{"formula": "MnPbSb2O8", "sg": "Cmmm", "case": "on the lattice of MnSnSb2O8", "xc": "r2SCAN meta-GGA", "mean NN distance [Å]": 1.992, "⟨dNN⟩ (Pb site, 6-fold coordination) [Å]": 2.144}
{"formula": "Sn4PbSe5", "sg": "I4/m", "case": "+2.4% uniaxial strain along [100], other dimensions held", "xc": "r2SCAN meta-GGA", "mean NN distance [Å]": 2.993, "shortest bond length from Sn to its first coordination sphere [Å]": 2.966, "maximum distance from Sn to its first-shell neighbors [Å]": 3.160}
{"formula": "Pb3SnS4", "sg": "Cmmm", "case": "on the lattice of Pb3SnSe4", "xc": "r2SCAN meta-GGA", "mean NN distance [Å]": 3.057, "⟨dNN⟩ (S site, 6-fold coordination) [Å]": 3.071}
{"formula": "Mn7Pb", "sg": "Fm-3m", "case": "on the lattice of Mn7Ge", "xc": "r2SCAN meta-GGA", "mean NN distance [Å]": 2.779, "⟨dNN⟩ (Pb site, 12-fold coordination) [Å]": 2.779}
{"formula": "K2Al2S3Te", "sg": "C2", "case": "on the lattice of Ag2Al2S3Te", "xc": "HSE06 hybrid DFT", "mean NN distance [Å]": 2.386, "⟨dNN⟩ (K site, 4-fold coordination) [Å]": 2.964}
{"formula": "Ni4AgPdSn8", "sg": "C2/m", "case": "-3% biaxial strain in the (001) plane, other dimensions held", "xc": "r2SCAN meta-GGA", "mean NN distance [Å]": 2.567, "shortest bond length from Ag to its first coordination sphere [Å]": 2.560, "maximum distance from Ag to its first-shell neighbors [Å]": 2.819}
{"formula": "Hf7Ni6", "sg": "R-3m", "case": "on the lattice of Ti7Ni6", "xc": "r2SCAN meta-GGA", "mean NN distance [Å]": 2.508, "mean first-shell distance at the Hf site [Å]": 2.787}
{"formula": "Cs2AuBi", "sg": "Cmcm", "case": "+3% biaxial strain in the (100) plane, other dimensions held", "xc": "HSE06 hybrid DFT", "mean NN distance [Å]": 3.279, "shortest bond length from Bi to its first coordination sphere [Å]": 2.760, "maximum distance from Bi to its first-shell neighbors [Å]": 2.760}